Formula	Case	Method	Remark	Result
ZnSe (F-43m) with Li on 3.12% of the Zn sites (6.9×10²⁰ cm⁻³)	periodic array of neutral dopants, at the undoped r2SCAN lattice, no spin-orbit coupling	LAK on r²SCAN geometries	not checked against measurements	folding-corrected band slope dE/dk at the Fermi surface relative to the undoped band's 0.97; spectral weight retained by the unfolded band at EF 97 %; site-projected band weight on Li (Fermi surface) 0.5 %; pre-doping band weight on the replaced atom at EF 0.7 %
Sn-substituted anatase TiO2 (I41/amd) ([Sn] = 9.1×10²⁰ cm⁻³, 3.12% of Ti sites)	periodic array of neutral dopants, at the undoped r2SCAN lattice, no spin-orbit coupling	r2SCAN	not checked against measurements	relative conduction band velocity at EF assuming one electron per dopant (doped over undoped, with the dopant-array band-folding correction) 0.98; spectral weight of the unfolded conduction band at the level corresponding to one electron per dopant 90 %; contribution of tin orbitals to the conduction band at the hypothetical Fermi surface for one electron per dopant 0.0 %; projected weight of the undoped conduction band on the atom to be replaced, at the level one electron per dopant would reach 3.0 %
germanium-doped Ga2O3 in the α (R-3c) phase (Ge on 6.25% of Ga sites, 2.6×10²¹ Ge atoms per cm³)	periodic array of neutral dopants, at the undoped r2SCAN lattice, no spin-orbit coupling	LAK on r²SCAN geometries	not checked against measurements	folding-corrected band slope dE/dk at the Fermi surface relative to the undoped band's 1; spectral weight retained by the unfolded band at EF 86 %; site-projected band weight on Ge (Fermi surface) 14 %; pre-doping band weight on the replaced atom at EF 3.3 %
Ga-doped Si3Ge (P-4m2, 0.521% of Si sites substituted, 1.9×10²⁰ cm⁻³)	ordered alloy, periodic array of neutral dopants, site beside 2 Si and 2 Ge, at the undoped r2SCAN lattice, site symmetry mm2, no spin-orbit coupling	LAK on r²SCAN geometries	not checked against measurements; another form is close in energy, and other methods may prefer it	folding-corrected band slope dE/dk at the Fermi surface relative to the undoped band's 0.97; spectral weight retained by the unfolded band at EF 75 %; site-projected band weight on Ga (Fermi surface) 3.6 %; pre-doping band weight on the replaced atom at EF 0.3 %